DFT results

We ran HSE on an O vacancy near the interface of SiO2 on the polar faces of Al0.25Ga0.75N (5.9 Å into the amorphous SiO2 from interface 1, the metal face, (0001), of Al0.25Ga0.75N against SiO2, total charge 0, reaction: among the atoms of Si-Si + H2, a step that breaks H-H and forms Si-H and Si-H) (remark: one path at one site in one model; may include a change elsewhere in the stack; the reactants have a lower arrangement; not checked against measurements) and found that its energy of the initial state relative to the neutral site alone and H2 in the gas is 0.27 eV.